DFT results

With GGA-PBEsol, we obtain for La substituting for Hf in HfNb3O6 (R-3) (1 in 4) (remark: doubtful: two programs disagree under PBEsol) a substitution energy of 1.51 eV.
Calculations on Fe substituting for Cr in TaWCr2 (Fm-3m) (1 in 16) with OFR2 (remark: doubtful: it includes the strain energy of another functional's geometry) yield a substitution energy of 0.01 eV.
Calculations on Pd substituting for Al in B2 IrAl (1/16 substitution) with SG4 yield a substitution energy of 2.24 eV.
With r²SCAN, we obtain for Li substituting for Pt in 1T-PtSe2 (P-3m1) (1 in 9) (remark: doubtful: it includes the strain energy of another functional's geometry) a substitution energy of 0.61 eV.
With MACE-MPA-0 (machine-learned potential), we obtain for Ta substituting for Zr (12-fold site) in ordered Zr0.75Ti0.25Rh (P4/mmm, tetragonal) (1/12 substitution) a substitution energy of 0.84 eV.
With MACE-MPA-0 (machine-learned potential), we obtain for Ba substituting for Sr in SrRuCoAs2 (I-4m2, tetragonal) (1/5 substitution) a substitution energy of 0.17 eV.
With GGA-PBEsol, we obtain for Nb substituting for Si in Ba3SiO5 (I4/mcm) (1 in 4) a substitution energy of 3.43 eV.
Calculations on Ni substituting for Zn in CaZn2Ga3 (P6/mmm, hexagonal) (1/12 substitution) with MACE-MPA-0 (machine-learned potential) yield a substitution energy of -0.61 eV.
With HSE, we obtain for Ga substituting for Si in NbCoSi (P4/nmm, tetragonal) (1/8 substitution) (remark: doubtful: it includes the strain energy of another functional's geometry) a substitution energy of 1.44 eV.
Calculations on P substituting for C (site 2 of 3) in Ta4TiC5 (R-3m) (1 in 20) with PET-MAD-S 1.6 (machine-learned potential) yield a substitution energy of 1.84 eV.
With vdW-DF2, we obtain for Al substituting for Se in beta-indium(II) selenide (1/16 substitution) (remark: doubtful: it includes the strain energy of another functional's geometry) a substitution energy of 2.26 eV.
With SevenNet-l3i5 (machine-learned potential), we obtain for F substituting for O (site 4 of 6) in Ca2AgTeO6 (P1, triclinic) (1/18 substitution) a substitution energy of -2.38 eV.
With r²SCAN, we obtain for Co substituting for Cu (site 1 of 2) in Cu2SbTe3 (Cc, monoclinic) (1/12 substitution) a substitution energy of 0.70 eV.
Calculations on Ba substituting for Cs in Cs2ThCl6 (Fm-3m) (1 in 8) with HSE (remark: doubtful: it includes the strain energy of another functional's geometry) yield a substitution energy of 1.65 eV.
With GGA-PBEsol, we obtain for Eu substituting for Ca in Ca2RuZn3 (R-3m, rhombohedral) (1/8 substitution) a substitution energy of -0.05 eV.
With PET-MAD-S 1.6 (machine-learned potential), we obtain for I substituting for Se in B1 scandium monoselenide (1/16 substitution) a substitution energy of 2.66 eV.